Computed values

SCAN predicts that NbIr [Pmma] (remark: doubtful: it includes the strain energy of another functional's geometry) has an E_f of -0.60 eV/atom.
rev-vdW-DF2 predicts that Ge2SbGaTe5 [P3m1] (biaxially strained by +2% in the (0001) plane, cell otherwise fixed) has an elastic strain energy of 6.134 meV/atom and a half-trace of the in-plane stress tensor (compression negative) of 1.783 GPa.
GGA-PBE gives ordered Sc0.5In0.5N [Cm] (shear strain of +3.6% between the [001] and [010] directions) a mean distance to the closest neighbouring atom of 2.127 Å, a shortest center-to-vertex distance in the N coordination polyhedron of 2.103 Å and a maximum distance from N to its first-shell neighbors of 2.205 Å.
r2SCAN+rVV10 gives cadmium gallium tin oxide (CdGa2SnO6) [P-6m2] (fixed CdIn2SnO6 cell) a N(E) within ~0.2 eV of E_F of 0.086 states/eV per atom.